Simulation summary

With r²SCAN, we obtain for the neutral Al vacancy in NpAl3 in Pm-3m (32-atom cell) (remark: doubtful) a maximum site-projected spin moment of 3.832 μB.
With HISS, we obtain for orthorhombic perovskite BaPbO3 a theoretical widest DOS gap near the Fermi level EF of 0.869 eV and a theoretical electronic gap between occupied and empty levels of 0.869 eV.
Calculations on the (010) surface of Zr3B4 in Immm (8.8 Å film) with HSEsol (remark: doubtful: it includes the strain energy of another functional's geometry) yield a specific surface energy of 3.47 J/m².
With HISS, we obtain for a SrNi2Ge(11-20) slab in R-3m (6.1 Å film) a theoretical bandgap energy of 0.00 eV.
With SCAN+rVV10, we obtain for Sb on the As site (8-fold site) in ordered TaAs1.5P0.5 in C2/m (1 in 18) (remark: doubtful: it includes the strain energy of another functional's geometry) an energy of substitution of 0.94 eV.
Calculations on the (100) surface of K2CdCl4 in C2/m (5.7 Å film) with r²SCAN+D3(BJ) yield an ionisation energy of 6.23 eV.
Calculations on a WCrB2(110) slab in I4_1md (4.3 Å film) with r²SCAN yield a mean NN distance of 1.961 angstrom, a film thickness measured between the outermost atomic centers of 2.744 angstrom and a closest atom–atom distance of 1.729 angstrom.
With r²SCAN, we obtain for the neutral Ta vacancy in ordered Ta0.8Nb0.2 in I4/m (25-atom cell) an average outward relaxation of the first-neighbor shell around the defect of -0.122 angstrom and a displacement d_max of the most displaced host atom of 0.136 angstrom.
With PET-MAD-S 1.6 (machine-learned potential), we obtain for a Zr4NbPd3(110) slab in P4/mmm (4.8 Å film) a specific surface energy of 1.64 J/m².
Calculations on a Mn2FeAl3(110) slab in P4/mmm (8.0 Å film) with PBEsol yield a D(E) averaged from about 0.2 eV below to about 0.2 eV above EF of 0.852 states/eV per atom, a DOS spin polarization near EF of -42.35 % and a maximum site-projected spin moment of 2.797 μB.
With r²SCAN, we obtain for an orthorhombic PdSn(110) slab (5.0 Å film) a workfunction of 4.65 eV.
Calculations on a sheet of NbSe2IBr in P-1 (4 layers) with rVV10 (remark: doubtful) yield an orientationally averaged effective hole mass (harmonic average) of 2.043 m0.